DFT results

crystal, symmetry, case, theory, remark, CBM depth below vacuum [eV], observed
Sc2GaN3, I4/mmm, "(001) surface, 13.2 Å film", DFT-LDA, -, 3.7, -
monoclinic WMoSTe₃, C2/m, "two-dimensional (2D) nanosheet, 1 layer", hybrid DFT (HSE06), doubtful, 3.4, -
AlN (aluminum nitride), -, "(001) surface slab, about 8 Å thick, with In for the outermost Al", revPBE, -, 1.3, -
MgCdTe2, P3m1, "(11-20) surface, 9.2 Å film", DFT (PBEsol), -, 3.6, -
stishovite (silicon dioxide), P4₂/mnm, "(001) surface plane, 6.7 Å film", DFT (r2SCAN), -, 3.9, SiO2 (amorphous): electron affinity 0.9 eV (298 K)
GeSiN2O, P21, "(100) surface, 9.6 Å film", DFT (r2SCAN), -, 3.6, -
rhombohedral Li₂NbBiO₆(112̄0) surface, R3̄, 10.5 Å film, PBE0@PBE, -, 5.9, -
beta-GaAlO₃(100) surface, -, 5.8 Å film, DFT-LDA, -, 4.1, -